Calculated properties

amorphous InGaZnO<sub>4</sub> generated with a cooling rate of 270 K/ps, O atom (neighbours Ga at 1.85 Å (which has 4 O), Ga at 1.85 Å (4 O), In at 2.26 Å (5 O); 2.37 Å from the defect) at an O vacancy (charge +2; the missing O was bonded to 2 Ga and 1 Zn; nearest metals Ga at 2.1 Å, Ga at 2.7 Å, Zn at 2.7 Å, Ga at 3.4 Å and Zn at 3.9 Å) / r2SCAN with a full core hole (remark: such values missed their lab check; a learned potential made the glass) / shift of the onset of the O K-edge absorption (relative to the same atom without the defect): 0.19 eV / shift of the centroid of the O K-edge absorption (relative to the same atom without the defect): 0.16 eV
ferroelectric LiTaO3 (space group R3c), In on Ta's site / DFT-HSE06 / displacement of the In atom from the lattice site (charge +2): 0.29 Å
otherwise clean 2×2 reconstruction of the GaAs(111)A face, reaction PH3(g) + CH3* → PH2* + CH4(g) (exchange with a surface group; the molecule's H atom bonds to the surface group's C atom, and the rest of the molecule stays on the surface) at a surface Ga atom, H on an adjacent As, 1.66 nm² surface cell / rev-vdW-DF2//r2SCAN+rVV10 (remark: not checked against measurements) / activation barrier (from the adsorbed state): 1.09 eV / transition-state energy (relative to the separated reactants): 0.58 eV / reverse barrier (from the adsorbed products): 1.46 eV
gaseous SnF4(NH3), name: amminetetrafluorotin / binary-encounter-Bethe (BEB) theory on G0W0 levels//ωB97X-D3(BJ) (remark: not checked against measurements) / total electron-impact ionization cross section at 200 eV: 9.50 Å² / total electron-impact ionization cross section at 500 eV: 6.14 Å² / total electron-impact ionization cross section at 1000 eV: 3.87 Å²
β-Ga<sub>2</sub>O<sub>3</sub> (space group #12), vacancy–beryllium complex (V<sub>O</sub>–Be<sub>Ga</sub>), q = +1, Ga (4-fold) and O (3-fold) sites, Cs symmetry / HSE06 at r2SCAN's lattice / mean distance from Be to 3 O neighbours (for the defect's Be): 1.568 Å
amorphous GeSe network, reaction Ge-Se + NH3 → Ge-NH2 + H-Se of one molecule with one Ge-Se bond, representative scissile bond of 2.4 Å, attacked Ge center 4-fold coordinated by Se, departing Se 2-fold by Ge with a bond angle of 98° / r2SCAN on r2SCAN+rVV10 geometries (remark: the same calculation in r2SCAN+rVV10 missed its lab check on reaction energies; a learned potential made the glass) / reaction energy (from the free gas and the empty glass, negative if favourable): 1.51 eV
reaction Ru(C6H6)(tmm)* → Ru(C6H6)* + tmm* on Ru(0001) precovered with 10.1 H per nm², 1.59 nm² cell, tmm: trimethylenemethane / optB88-vdW//rev-vdW-DF2 (remark: the same calculation in rev-vdW-DF2 missed its lab check on clean surfaces' barriers; the barrier may be too high, as the path starts above the reactants' lowest state; the search may have missed a lower arrangement of the layer; the path may rise further; any barrier to entering the layer is left out; only an estimate, as no saddle converged) / energy of the transition state relative to the gas-phase reactant: -0.69 eV
amorphous Ga-Zn mixed oxide with a molar Ga-to-Zn ratio of 2:1, O atom (bonded to 2 Ga and 1 Zn; 1.70 Å from the defect) at interstitial H (charge -1; as a hydroxyl; nearest metals Ga at 2.3 Å, Zn at 2.5 Å, Ga at 2.7 Å, Zn at 2.8 Å and Ga at 2.9 Å) / DFT-r2SCAN (remark: not checked against measurements; a learned potential made the glass; metals trap two of the electrons; without the cell's charged background, about 0.2 eV higher per unit of positive charge; with the core hole its sign may differ) / initial-state O 1s binding-energy shift (relative to its element's mean in the defect-free film): 0.00 eV / initial-state O 1s binding-energy shift (relative to the same atom without the defect): 0.29 eV
adsorbate-free Co(0001), surface Co atom (bonded to 9 Co, and to O of the adsorbate; 0.3 Å above the adsorbate-free surface's top heavy atom) beside intact adsorbed N2O, coverage 1.19 × 10¹⁴ cm⁻² / r2SCAN on r2SCAN+rVV10 geometries (remark: at best metastable, as a reacted form is lower) / Bader charge of Co (ground state): 0.28 e / Bader charge of Co (with the core hole, counting its charge): 0.14 e / local spin moment of Co (ground state): 1.98 μB / local spin moment of Co (with the core hole): 0.59 μB
the aqueous cleavage of the Si-Si bond of SiF3-SiH3 (a cluster model of silicon) by acid hydrolysis with H3O⁺, 3 further explicit waters, etchant at 1 mol/L, associative path / LC-ωPBE-D3(BJ)/SMD//B3LYP-D4 (remark: this method missed its lab check; probably too high, as the hydronium must stay beside the bond) / Gibbs energy barrier at 25 °C (largest rise from the reactants or any minimum reached first): 184.6 kJ/mol / log10 of the Eyring rate per bond in s⁻¹ (25 °C, 1 mol/L of etchant): -19.5
(101) surface of α-cristobalite SiO<sub>2</sub> with 4.9 Q³ silanols/nm², band of the bend of OH bonded to Al and Si (one mode per cell) at the reacting site before the step Al-O-H* + Hf(NMe2)4 → Al-O-Hf(NMe2)3* + HNMe2 (earlier: AlMe3 monomer binds at O-H and loses Me as CH4, then H2O replaces the grafted group's Me with OH, releasing CH4 (twice)), supercell cross-section 1.6 nm² / rev-vdW-DF2 (remark: such values missed their lab check in r2SCAN+rVV10) / harmonic wavenumber: 1141 cm-1
fluorinated monoclinic HfO2(-111), with 18.3 F per nm², etch step *HfF4 + *O + HF(g) + H2O(g) → *HfF4-F + *O-H + H2O(g) (HF splitting its H-F bond over HfF4 and O, with H2O as the proton's relay), at a site where one Hf atom starts bonded to O at 1.96, O at 1.98, O at 2.22, F at 2.01, F at 2.05, F at 2.14, F at 2.34 Å, 1.31 nm² cell / rev-vdW-DF2//r2SCAN+rVV10 (remark: not checked against measurements; an adsorbed atom ends beneath the surface; other bonds change too; the surface is metastable, as it has a lower form) / reaction energy (from the separated reactants to the separated products, at the best site found): -0.17 eV